r2SCAN+rVV10 shifted to the HSE06 gap run on C15H13NO5S (#2) finished: long-wavelength index of refraction = 1.88, high-frequency dielectric constant = 3.52, refractive index at 589 nm = 2.00, long-wavelength Δn = 0.395, 589 nm birefringence = 0.547, lowest photon energy with direct absorption coefficient α_dir ≥ 1 μm⁻¹ = 2.49 eV
r2SCAN+U+rVV10 run on CsW3Br3Cl4 (#163) finished: 5p orbital population per Cs atom (occupied states) = 6.0, Cs 5p-band center vs. VBM (occupied states) = -7.29 eV, 5d orbital population per W atom (occupied states) = 4.8, W 5d-band center vs. VBM (occupied states) = -2.23 eV, 4p orbital population per Br atom (occupied states) = 5.5, Br 4p-band center vs. VBM (occupied states) = -1.53 eV
r²SCAN run on WFe2Be (Fm-3m) finished: average volume of tungsten atoms by Bader partitioning = 16.4 Å^3, average volume of iron atoms by Bader partitioning = 13.5 Å^3, average volume of beryllium atoms by Bader partitioning = 3.5 Å^3
r2SCAN+rVV10 run on AuSn2GeTe4 (P2/m) finished: 5d orbital population per Au atom (occupied states) = 9.7, centroid of the occupied Au 5d PDOS (E_F = 0) = -4.14 eV, 5s orbital population per Sn atom (occupied states) = 1.8, centroid of the occupied Sn 5s PDOS (E_F = 0) = -6.60 eV, 5p orbital population per Sn atom (occupied states) = 2.1, 4s orbital population per Ge atom (occupied states) = 1.9
r2SCAN+U run on MnSe3O9 (#9) finished: m_e* (DOS) = 8.3 mₑ, effective DOS N_c (T = 300 K) = 6e+20 per cm³, energy separation to the next conduction band of the same spin = 0.01 eV, hole effective mass = 39 mₑ, hole DOS effective mass = 11 mₑ, VB effective density of states at 300 K = 9.4e+20 per cm³
r²SCAN run on Sc3Fe8Zn (#160) finished: mean Bader charge on scandium atoms = 1.46 e, mean Bader charge on iron atoms = -0.53 e, mean Bader charge on zinc atoms = -0.16 e
r²SCAN run on ScNiRhAu (#47) finished: DOS(E_F) (with SOC) = 0.73 per eV per atom
r²SCAN run on ZrTiZnIn (#99) finished: stiffness coefficient c11 = 157 GPa, stiffness coefficient c12 = 67.1 GPa, stiffness coefficient c13 = 82.4 GPa, stiffness coefficient c33 = 149 GPa, stiffness coefficient c44 = 83.8 GPa, stiffness coefficient c66 = 45.6 GPa
r2SCAN+rVV10 run on La3Bi2S (#164) finished: calculated E_g (with SOC) = 0.00 eV
r2SCAN+rVV10 run on FrCdSbTe3 (#11), Sb-121 Mossbauer data finished: Sb isomer shift relative to InSb = -6.71 mm/s, Mössbauer quadrupole coupling of antimony = 3.47 mm/s, principal EFG component V_zz at the Sb site = -7.93 ×10²¹ V/m², asymmetry parameter of the electric field gradient at Sb = 0.13
r2SCAN+rVV10 run on RbAg2AuS2 (#12) finished: ∂E_g/∂p = -93.4 meV/GPa, calculated band gap volume deformation potential = 1.46 eV, calculated volume deformation potential of the minimum direct band gap = -0.98 eV, bulk modulus B = 15.7 GPa
r²SCAN run on Ta4NbMo3 (#47) finished: DOS at the Fermi level = 0.92 per eV per atom
r²SCAN run on SrAgAlF6 (#163) finished: ∂E_g/∂p = 7.6 meV/GPa, calculated band gap volume deformation potential = -0.42 eV, calculated volume deformation potential of the minimum direct band gap = -0.42 eV, bulk modulus B = 55.6 GPa
r2SCAN+rVV10 run on AgGaAt4 (#82) finished: 4d orbital population per Ag atom (occupied states) = 9.9, Ag 4d-band center vs. VBM (occupied states) = -3.01 eV, 4s orbital population per Ga atom (occupied states) = 1.2, Ga 4s-band center vs. VBM (occupied states) = -6.45 eV, 4p orbital population per Ga atom (occupied states) = 1.8, Ga 4p-band center vs. VBM (occupied states) = -4.75 eV
r²SCAN run on NaBa4Ga2B8O18Br3 (#102) finished: m_e* (DOS) = 0.53 mₑ, effective DOS N_c (T = 300 K) = 9.7e+18 per cm³, splitting between the lowest and second-lowest conduction bands = 0.44 eV, hole effective mass = 0.97 mₑ, hole DOS effective mass = 5.4 mₑ, VB effective density of states at 300 K = 3.1e+20 per cm³
r²SCAN run on Sc6Ru2Bi (#71) finished: DOS(E_F) (with SOC) = 0.91 per eV per atom
r²SCAN run on Na2BeGeS4 (#82) finished: ΔE_hull = 18 meV atom⁻¹, cohesive energy = 3.74 eV per atom, density ρ = 2.56 g/cm³
r²SCAN run on Na2LiVO4 (#31) finished: m_e* (DOS) = 21 mₑ, effective DOS N_c (T = 300 K) = 2.4e+21 per cm³, splitting between the lowest and second-lowest conduction bands = 0.00 eV, hole effective mass = 7.2 mₑ, hole DOS effective mass = 9.3 mₑ, VB effective density of states at 300 K = 7.1e+20 per cm³
r²SCAN run on La2Cr3O12 (#70) finished: average volume of lanthanum atoms by Bader partitioning = 18.3 Å^3, average volume of chromium atoms by Bader partitioning = 7.1 Å^3, average volume of oxygen atoms by Bader partitioning = 17.2 Å^3
r²SCAN run on Mg3Rh4Ge (#166) finished: atomic volume = 14 A^3/atom
r²SCAN run on SrPt4Zn8 (#139) finished: atomic volume = 16 A^3/atom
r²SCAN run on La2Au2Al (#12) finished: principal EFG component V_zz at the Al site = 1.87 ×10²¹ V/m², asymmetry parameter of the electric field gradient at Al = 0.05, size of the Al NMR quadrupolar coupling C_Q = 6.64 MHz, max. NQR freq. (Al) = 1.99 MHz
r²SCAN run on LiCu(SO4)(OH) (#11) finished: electron effective mass along b = 7.5 mₑ, a-axis electron effective mass = 33 mₑ
r2SCAN shifted to the HSE06 gap + spin-orbit coupling run on AgScTe2 (#160) finished: n(E ⊥ c) at 589 nm = 3.92, index of refraction along c at a wavelength of 589 nm = 3.78